DFT results

nitrogen-decorated oxygen vacancy close to the a-Al2O3/bixbyite-In2O3(001) interface, 1.9 Å into the a-Al2O3 from interface 1 by HSE (remark: one site in one model; the glass itself may hold the carrier; this method missed its lab check) => transition level above valence band of bixbyite In2O3 (+2/+1) 1.75 eV, transition level above valence band of bixbyite In2O3 (+1/0) 2.22 eV